1. AgMnV2O7 (silver manganese vanadium oxide) (space group C2, #5): r2SCAN+U and HSE06 (remark: signs depend on the cell's orientation) piezoelectric stress coefficient (e34) 0.93 C/m², piezoelectric stress coefficient (e36) 1.03 C/m²
2. Tb3FeGaS7 (terbium iron gallium sulfide) (space group P63, #173): r2SCAN and HSE06 (remark: signs depend on the cell's orientation) piezoelectric stress coefficient (e14) -0.01 C/m², piezoelectric stress coefficient (e15) 0.15 C/m², piezoelectric stress coefficient (e31) 0.03 C/m², piezoelectric stress coefficient (e33) -1.04 C/m²
3. GeTa2O6 (space group Cc, #9): r2SCAN meta-GGA (remark: signs depend on the cell's orientation) piezoelectric stress coefficient (e31) 0.45 C/m², piezoelectric stress coefficient (e32) 0.43 C/m², piezoelectric stress coefficient (e33) 0.88 C/m², piezoelectric stress coefficient (e35) 0.44 C/m²
4. Ba3Ga3TaSi2O14 (space group P321, #150): r2SCAN meta-GGA (remark: signs depend on the cell's orientation) piezoelectric stress coefficient (e11) -0.47 C/m², piezoelectric stress coefficient (e14) -0.02 C/m²
5. LuGaO3 (space group P63cm): r2SCAN meta-GGA (remark: signs depend on the cell's orientation) piezoelectric stress coefficient (e15) 0.08 C/m², piezoelectric stress coefficient (e31) 0.01 C/m², piezoelectric stress coefficient (e33) -0.11 C/m²
6. Hf2ON2 (space group P1, #1): r2SCAN meta-GGA (remark: signs depend on the cell's orientation) piezoelectric stress coefficient (e31) -0.13 C/m², piezoelectric stress coefficient (e32) 0.03 C/m², piezoelectric stress coefficient (e33) 0.12 C/m², piezoelectric stress coefficient (e34) -0.20 C/m², piezoelectric stress coefficient (e35) -0.06 C/m², piezoelectric stress coefficient (e36) 0.01 C/m²
7. BaAg2SnSe2S2 (space group C2): r2SCAN+rVV10 and r2SCAN (remark: signs depend on the cell's orientation) piezoelectric stress coefficient (e34) -0.04 C/m², piezoelectric stress coefficient (e36) 0.11 C/m²
8. Ti2VO3(PO4) (space group P1, #1): r2SCAN+U and HSE06 (remark: signs depend on the cell's orientation) piezoelectric stress coefficient (e21) 0.32 C/m², piezoelectric stress coefficient (e22) -0.08 C/m², piezoelectric stress coefficient (e23) 0.46 C/m², piezoelectric stress coefficient (e24) 0.21 C/m², piezoelectric stress coefficient (e25) -0.14 C/m², piezoelectric stress coefficient (e26) -0.20 C/m²
9. MgV5O10 (magnesium vanadium oxide) (space group P1, #1): r2SCAN+U and HSE06 (remark: signs depend on the cell's orientation) piezoelectric stress coefficient (e11) -0.04 C/m², piezoelectric stress coefficient (e12) 0.52 C/m², piezoelectric stress coefficient (e13) 0.27 C/m², piezoelectric stress coefficient (e14) 0.05 C/m², piezoelectric stress coefficient (e15) -0.42 C/m², piezoelectric stress coefficient (e16) -0.14 C/m²
10. ZnInAlS4 (zinc indium aluminum sulfide) (space group I-4, #82): r2SCAN meta-GGA (remark: signs depend on the cell's orientation) piezoelectric stress coefficient (e14) 0.22 C/m², piezoelectric stress coefficient (e15) 0.08 C/m², piezoelectric stress coefficient (e31) 0.05 C/m², piezoelectric stress coefficient (e36) 0.26 C/m²
11. CuAuIn2S4 (copper gold indium sulfide) (space group Fmm2, #42): r2SCAN meta-GGA (remark: signs depend on the cell's orientation) piezoelectric stress coefficient (e15) -0.30 C/m², piezoelectric stress coefficient (e24) 0.05 C/m², piezoelectric stress coefficient (e31) -0.45 C/m², piezoelectric stress coefficient (e32) -0.29 C/m², piezoelectric stress coefficient (e33) -0.54 C/m²
12. GeSbF5 (space group P1, #1): r2SCAN+rVV10 and r2SCAN (remark: signs depend on the cell's orientation) piezoelectric stress coefficient (e21) -0.43 C/m², piezoelectric stress coefficient (e22) -0.33 C/m², piezoelectric stress coefficient (e23) -0.12 C/m², piezoelectric stress coefficient (e24) -0.57 C/m², piezoelectric stress coefficient (e25) 0.00 C/m², piezoelectric stress coefficient (e26) 0.31 C/m²